{"compound": "a-SiO₂ surface at a coverage of 4.1 F nm⁻²", "system": "etch step (*O)SiF3 + H(g) → *OH + SiF3(g) (H• breaking the last Si-O back bond, from the O side; once the site has reacted with 1 HF), at a site with one Si that starts bonded to F at 1.56, F at 1.57, F at 1.57 and O at 1.61 Å, whose 1.61 Å bond breaks, 1.45 nm² cell", "method": "RPBE//r²SCAN+rVV10", "remark": "not checked against measurements; one patch of a glass that a learned potential made; one site of one small amorphous model; the surface is metastable, as it has a lower form", "binding energy of the reactant to the surface (negative if bound) [eV]": 0.05, "reaction energy from separated reactants to separated products [eV]": 0.02}
{"compound": "hydroxylated wurtzite ZnO(0001), OH_br density = 5.6 nm⁻² (br = bridging)", "system": "reaction O-InMe(dmp)* + H2O → O-In(OH)(dmp)* + CH4 (co-reactant's ligand exchange; following O-H* + InMe2(dmp) → O-InMe(dmp)* + CH4; the grafted In is bonded to one O and one OH of the surface; dmp = 3-dimethylaminopropyl), 1.08 nm² cell", "method": "rev-vdW-DF2//r²SCAN+rVV10", "remark": "not checked against measurements; the polar slab has an unscreened field; the reference surface relaxed to a lower form", "binding energy before reaction (negative if bound) [eV]": -0.96, "energy change from the separated reactants to the separated products, at the energetically preferred site found [eV]": -0.89}
{"compound": "Ge(100) (2×1) surface with two H per dimer, one on each dimer atom", "system": "reaction Ge-H* + ZrCp(NMe2)3 → Ge-Zr(C5H5)(NMe2)2* + HNMe2 (ligand exchange on a hydrogen-ended surface), 1.28 nm² cell", "method": "r²SCAN+rVV10", "remark": "not checked against measurements", "binding energy before reaction (negative if bound) [eV]": -0.67, "reaction energy from separated reactants to separated products [eV]": -0.64, "reaction energy from separated reactants to adsorbed products, before desorption [eV]": -1.17, "E_des of the gaseous product [eV]": 0.53}
{"compound": "clean (110) surface of GaAs", "system": "reaction Si2H6(g) → SiH3* + SiH3* (dissociative adsorption; SiH3 goes to the Ga atom and SiH3 to the As atom) at two top atoms that face each other across a trough (bare Ga and bare As), 1.35 nm² cell", "method": "HSE06-D3(BJ)//r²SCAN+rVV10", "remark": "not checked against measurements", "binding energy before reaction (negative if bound) [eV]": -0.83, "reaction energy ΔE, separated reactants → product [eV]": -0.64}